Simulation summary

Formula; Case; Functional; Remark; Dissociation constant (pKa, 25 °C); Standard-state reaction Gibbs free energy (25 °C) [kJ/mol]
aqueous equilibrium [Ce(HO2)(H2O)7]³⁺ ⇌ [Ce(O2)(H2O)6]²⁺ + H2O + H⁺; ligand, in any protonation state: peroxide; ωB97M-V/SMD//B3LYP-D4 with 12 explicit outer waters; "this method missed its lab check; the method's mean absolute error on like measurements is 1.6 log units"; 1.8; 10.3